Calculated properties

With PBEsol, we obtain for the (10-11) surface plane of rhombohedral antimony (slab thickness = 7.2 Å) an average DOS within approximately ±0.2 eV of the Fermi level of 0.152 states/eV per atom. Calculations on the neutral Ge_Si defect (site 2 of 5) in GeSi5N8 (Pm) (28-atom simulation cell, with respect to the elemental phases) with PBE yield an energy of formation of 2.33 eV. With rev-vdW-DF2, we obtain for the (100) surface of YNi2B2C (I4/mmm) (3.5 Å film) (remark: doubtful: it includes the strain energy of another functional's geometry) a surface energy γ of 2.41 J m-2. Calculations on Ta2NbC3 (P-3m1) with r2SCAN yield an atomic volume of 11.2 Å³/atom. With PBE, we obtain for the neutral V_Zr defect in a sheet of Zr2TiSe6 (36 atoms per supercell) a vertical height h between the lowest and highest atoms of 3.172 Å, a mean radial shift ⟨Δr⟩ of the defect's first neighbours (negative if inward) of -0.027 Å and a largest displacement of a host atom of 0.111 Å. With RPBE, we obtain for the neutral B_i defect in manganese sulfide (R-3m) (28-site supercell, μ_Mn at the Mn-rich limit) (remark: doubtful: it includes the strain energy of another functional's geometry) an energy of formation of 3.65 eV. Calculations on Na10In2Se7S (Pm) with MACE-MPA-0 (machine-learned potential) yield an atomic volume of 26.8 Å³/atom. Calculations on HgMg4Te5 (I-4) with HSE06@PBE yield a calculated VBM–CBM gap of 2.42 eV. With r2SCAN, we obtain for the N_C defect in VNbC2 (P-6m2) (sublattice concentration 1/18) (remark: doubtful) a M_tot per cell of 10.35 μ_B. With PBEsol, we obtain for the Ag_Pb defect in PbSnSTe (R3m) (sublattice concentration 1/7) a cell parameter a of 4.279 Å, a length of lattice vector c of 20.90 Å, an average nearest-neighbor distance at the 6-coordinate dopant site of 2.957 Å and a volumetric strain based on volume per atom of -2.748 %. With PBE, we obtain for the neutral Cu_i defect in MgMnS2 (Pm) (32 atoms per supercell) a calculated width of the largest electronic gap close to E_F of 0.793 eV and a calculated HOMO-LUMO gap of 0.000 eV. With PET-MAD-S 1.6 (machine-learned potential), we obtain for the (0001) surface plane of Au2Cu (P-3m1) (slab thickness = 6.7 Å) a surface energy γ of 0.71 J m-2. Calculations on Ti7Nb3Si6 (P-62m) with rVV10 (remark: doubtful: it includes the strain energy of another functional's geometry) yield a ΔH_f of -0.64 eV atom⁻¹. Calculations on a sheet of Ga2SeS with PW91 yield a calculated VBM–CBM gap of 2.44 eV. With PBEsol, we obtain for HfTiGeSi3 (C2) an average DOS within approximately ±0.4 eV of the Fermi level of 0.335 states/eV per atom. Calculations on Ga5AlPAs5 (Pm) with PBE yield a calculated width of the largest electronic gap close to E_F of 0.546 eV and a calculated HOMO-LUMO gap of 0.546 eV. Calculations on the (0 1 0) surface plane of Cs2KRbS6 (Cm) (slab thickness = 7.6 Å) with vdW-DF-cx (remark: doubtful: it includes the strain energy of another functional's geometry) yield a surface energy γ of 0.39 J m-2. With PBE, we obtain for the (0001) surface of NiSi2 (P-3m1) (15.9 Å film) an average DOS within approximately ±0.2 eV of the Fermi level of 0.433 states/eV per atom. Calculations on ZrTiN (Pmn21) with PET-MAD-S 1.6 (machine-learned potential) yield a G_Hill of 109.8 GPa and a modulus of elasticity (Hill average) of 274.1 GPa. With r2SCAN, we obtain for NiAs-type SnCu an average DOS within approximately ±0.4 eV of the Fermi level of 0.280 states/eV per atom. With SevenNet-l3i5+D3(BJ) (machine-learned potential), we obtain for the neutral Zr_i defect in ZrSnS4 (P-3m1) (24-atom simulation cell, with respect to the elemental phases) an energy of formation of -2.75 eV. Calculations on a neutral Ge interstitial in Ge3Si (R3m) (28-atom cell, Ge-rich) with r2SCAN+rVV10 yield an energy of formation of 4.27 eV. Calculations on the (11-20) surface of HgZnTe2 (P3m1) (4.4 Å film) with PBE+D3 yield a calculated VBM–CBM gap of 2.13 eV. Calculations on the neutral V_Be defect in BeMg2S2Se (P3m1) (24 atoms per supercell) with HSE03 yield a calculated width of the largest electronic gap close to E_F of 2.627 eV, a calculated HOMO-LUMO gap of 0.597 eV, a M_tot per cell of 1.998 μ_B and a highest spin moment of any atom of 0.396 μ_B. With r2SCAN, we obtain for the (1 0 0) surface plane of PdNiSi2 (Pmn21) (slab thickness = 8.5 Å) an E_vac − E_F of 4.77 eV. With PBEsol, we obtain for CuPt-ordered InGaAs2 a ΔH_f of -0.23 eV atom⁻¹. Calculations on the neutral V_Se defect (site 2 of 4) in a sheet of BiSb3Se4Te2 (20 atoms per supercell) with HSE06@PBE yield an E_vac − E_VBM of 4.87 eV. With PET-OMat-S (machine-learned potential), we obtain for the (100) surface of HfZrC (Pmn21) (6.6 Å film) a surface energy γ of 2.27 J m-2. Calculations on CoCu (P-6m2) with PBEsol (remark: without LO-TO splitting) yield a maximum zone-center phonon frequency (no LO-TO splitting) of 279 cm⁻¹. Calculations on CsRb3Na2O6 (Pmm2) with r2SCAN yield an average distance between Na and its 6 nearest neighbours of 2.597 Å. With PET-OMAD-S (machine-learned potential), we obtain for orthorhombic dicalcium stannide an atomic volume of 30.0 Å³/atom. Calculations on SnPb3SSe2Te (Pmmm) with PBEsol yield an atomic volume of 28.3 Å³/atom.